Computed values

Q: What does one-shot HSE06 on r2SCAN+rVV10 orbitals and geometries give for a free-standing (101) film of 8 cation layers cut from polar orthorhombic (Pca21) HfO2 (polar axis c, with 1 × (O replaced by NH) on each face per 36 Å² cell) (remark: not checked against measurements; it may have no barrier to the lower form; sensitive to the arrangement of H; only metastable; the k-mesh can miss a band edge)?
A: The ionization potential E<sub>vac</sub> − E<sub>VBM</sub> at the positively polarized surface is 5.10 eV, the ionization energy (IE) at the face with negative polarization charge is 6.97 eV, the electron affinity E<sub>vac</sub> − E<sub>C</sub> on the side with positive bound polarization charge is 1.41 eV, the electron affinity χ of the negatively poled surface is 3.27 eV and the calculated energy gap (counting any surface states) is 3.70 eV.

Q: What does r2SCAN+rVV10 give for an unsaturated bond on a Si atom bonded to three O atoms, close to the interface of SiO<sub>2</sub> on Si<sub>0.5</sub>Ge<sub>0.5</sub>(001) strained to match Si (3.6 Å into the amorphous SiO2 from interface 2, total charge 0, reaction: Si• + H2 → Si-H + H) (remark: one path at one site in one model; the same calculation in HSE06 missed its lab check)?
A: The activation energy of the forward reaction is 0.47 eV, the barrier height for the reverse reaction is 0.08 eV and the E<sub>FS</sub> − E<sub>IS</sub> is 0.39 eV.